DFT results

Crystal	Symmetry	System	Functional	Remark	Result
Ta2Nb3Ru	Cmmm	-	SevenNet-0 (machine-learned potential)	without LO-TO splitting	highest-frequency Γ mode without LO–TO splitting 168 cm⁻¹
Fe4CoAl2	R-3m	(0001) surface, 11.5 Å film	DFT-LDA	-	work function φ 4.60 eV
ZrRhAl5	P4/mmm	neutral Rh_Zr center, 28-atom cell	hybrid DFT (HSE06)	-	density of states within about 0.4 eV of the Fermi energy 0.237 states/eV per atom
Pt2Al	I4/mmm	neutral O_i center, 27-atom cell, Al-rich	DFT (PBEsol)	doubtful	ΔE_f 0.40 eV
InAl4P2As3	Cm	(010) surface, 8.0 Å film	DFT (r2SCAN)	-	VBM depth below vacuum 5.73 eV
HfTi5Ga6(001) surface	Immm	17.9 Å film	DFT (PBEsol)	-	surface energy per unit area 1.67 J/m^2
In5BN3P3	P3m1	-	DFT (PBEsol)	-	bulk modulus K 97 GPa
NaCl-type MgSe	-	Re_Mg center, 1 in 16	PBEsol+SOC	doubtful	total magnetic moment per cell 0.460 μB; max. atomic spin moment m_s 0.335 μB; largest magnitude of the atomic orbital moment μ_L 0.436 μB
ZrZn3	P63/mmc	W_Zr center, 1 in 6	DFT-LDA	-	density of states within about 0.4 eV of the Fermi energy 0.415 states/eV per atom
LaCuIn3(100) surface	I4mm	9.0 Å film	GAM	-	work function φ 3.78 eV
Ga3Al2N4P	Cm	Ge_Ga center (next to 4 N), 1 in 9	SOGGA	-	density of states within about 0.4 eV of the Fermi energy 0.150 states/eV per atom
PtNi5GeSi5	Pm	neutral B_i center, 24-atom cell, from the pure elements	DFT (r2SCAN)	-	ΔE_f 2.42 eV
K3NaMo2O8	P-3m1	neutral F_i center, 42-atom cell	MS0	-	total magnetic moment per cell 1 μB; max. atomic spin moment m_s 0.611 μB
SrLa2S2F4(100) surface	I4/mmm	6.0 Å film	r²SCAN+SOC	-	VBM depth below vacuum 4.55 eV
Ba2FeSe	P21/m	-	DFT (r2SCAN)	-	density of states within about 0.4 eV of the Fermi energy 0.669 states/eV per atom; spin polarization near the Fermi level -44.72 %; max. atomic spin moment m_s 2.928 μB
V2OF4	P-1	neutral O interstitial, 28-atom cell, from the pure elements	r²SCAN+D3(BJ)	-	ΔE_f -0.17 eV